{"formula": "CsCl-type TiFe", "case": "r2SCAN structure", "xc": "DFT-PBEsol", "ballistic conductance per unit area across the (001) plane [×10¹⁵ S/m²]": 0.372, "ballistic conductance per unit area across the (110) plane [×10¹⁵ S/m²]": 0.366, "ballistic conductance per unit area across the (111) plane [×10¹⁵ S/m²]": 0.364}
{"formula": "transition state of the gas-phase ligand exchange Pt(MeCp)(CH3)3 + Al(CH3)3 → Pt(CH3)4 + Al(MeCp)(CH3)2", "case": "singlet path, step 1 of 2", "xc": "ωB97X-D3(BJ)", "Pt–C separation for the bond that undergoes scission in the reaction [Å]": 2.29, "Mayer bond index of the Pt-C bond that the reaction cleaves": 1.02, "Al–C separation for the bond that undergoes scission in the reaction [Å]": 1.98, "Mayer bond index of the Al-C bond that the reaction cleaves": 0.98, "Pt-C internuclear distance for the bond formed in going from reactants to products [Å]": 3.05, "Mayer bond order of the Pt–C bond formed in the reaction": 0.15}
{"formula": "bare Si(001)-2×1", "case": "band of the Si-Si stretch of SiH3 bonded to Si (one mode per cell) at the reacting site after the step Si2H6(g) → Si2H5* + H* (at the two atoms of one dimer (bare Si and bare C)), 2.4 nm² cell", "xc": "DFT-PBEsol", "remark": "not checked against measurements; the product may have lower forms", "per-cell infrared absorption intensity for light polarized normal to the surface [km/mol]": 2.7}
{"formula": "OH-terminated amorphous SiO2 (4.1 OH nm⁻²)", "case": "tetrakis(dimethylamido)hafnium adsorbed on a full inhibitor layer of butyl(dimethylamino)dimethylsilane (bound by SiMe2(nBu)(NMe2) + H* → SiC6H15* + C2H7N; 2.1 per nm²), less one molecule per cell,, 1.45 nm² cell", "xc": "optB88-vdW//r2SCAN+rVV10", "remark": "not checked against measurements; one patch of a glass that a learned potential made; the slab has a lower form", "molecular adsorption energy (negative if bound) [eV]": -1.44}
{"formula": "the gas-phase dissociative ionization e⁻ + AlH2(NH2) → AlH2 + NH2⁺ + 2 e⁻", "xc": "PBE0-D3(BJ)//ωB97X-D3(BJ)", "remark": "not checked against measurements", "thermochemical threshold at 0 K [eV]": 15.55}
{"formula": "I2 on Ni/Si-terminated NiSi(111)", "xc": "r2SCAN+rVV10//rev-vdW-DF2", "remark": "the same calculation in rev-vdW-DF2 missed its lab check; some starts fell apart, so it may be short-lived", "adsorbate binding energy (negative = attractive) [eV]": -1.05, "formation energy relative to HI(g) and H2(g) [eV]": -0.95}
{"formula": "reaction Ru(EtCp)(dmpd)* → Ru(CH3C(CH)CHC(CH2)CH3)(EtCp)* + H* on Ru(0001) precovered with 1.3 (EtCp) per nm²", "case": "1.59 nm² cell, dmpd: 2,4-dimethylpentadienyl", "xc": "harmonic transition-state theory on RPBE//rev-vdW-DF2", "remark": "the barrier may be too high, as the path starts above the reactants' lowest state; may be too fast, as any rise to the separated fragments isn't counted; the reactant is unbound in this method, so this means little", "log10(kf/s⁻¹) at 200 °C": -2.8, "log10(kf/s⁻¹) at 300 °C": -0.2, "log10(kf/s⁻¹) at 400 °C": 1.7}
{"formula": "gaseous Mn(MeCp)", "case": "name: (methylcyclopentadienyl)manganese", "xc": "PBE0-D3(BJ)//ωB97X-D3(BJ)", "IE_v [eV]": 6.79, "adiabatic ionization potential [eV]": 6.60}
{"formula": "polar orthorhombic (Pca21) Hf0.5Zr0.5O2 with Ga on 6.25% of the cation sites and Ta on 6.25% of the cation sites", "case": "stress-free, one quasi-random Hf14Zr14Ga2Ta2O64 cell", "xc": "DFT-r2SCAN", "remark": "not checked against measurements", "bulk modulus K (VRH) [GPa]": 191, "shear modulus (Voigt–Reuss–Hill average) [GPa]": 101}
{"formula": "F-terminated wurtzite ZnO(10-10) with 11.9 F/nm²", "case": "reaction Zn(THF)* + 2 F* → Zn vacancy + ZnF2(THF)(g) at a top Zn atom (originally bonded to 4 F and 1 O), 1.34 nm² cell", "xc": "HSE06-D3(BJ)//r2SCAN+rVV10", "remark": "not checked against measurements; the surface is metastable, as it has a lower form", "energy cost of releasing the etch product from the surface into the gas phase [eV]": 2.73}
{"formula": "first intermediate in the aqueous cleavage of the Si-O bond of Si(OH)2-O in the ring Si(OH)2O(SiH2O)4 (a cluster model of SiO2) by water (helped by H3PO4)", "case": "3 further explicit waters, etchant at 1 mol/L, associative path; at this point: adduct", "xc": "ωB97M-V/SMD//B3LYP-D4", "Wiberg bond index of the Si–O bond to the leaving group": 0.66, "IAO charge on the central Si atom [e]": 1.88, "leaving-oxygen IAO charge [e]": -1.01}
{"formula": "an O vacancy near the interface of amorphous Al2O3 on amorphous In3GaZn2O8", "case": "2.1 Å into the amorphous Al2O3 from interface 2, at a site bonded to 2 Al", "xc": "DFT-HSE06", "remark": "one site in one model; one charge is only metastable; not converged with the cell's size; a lower structure may be missing; this method missed its lab check; includes rebonding", "mass-weighted atomic displacement on charge capture or emission, ΔQ (+2/0) [amu^½ Å]": 20.0}